* the gas-phase reaction Hf(CH3O)(MeCp)2(CH3) + cyclo[OSiH2OSiH2OSiH2] → Hf(OSiH2OSiH2OSiH2OCH3)(MeCp)2(CH3), second reactant: a molecular model of a siloxane ring of three Si; surface modeled: silica: ωB97X-D3(BJ) q(Hf) (Hirshfeld, product) 0.58 e, Hirshfeld (stockholder) charge on the silicon atom at the site of reaction in the product 0.47 e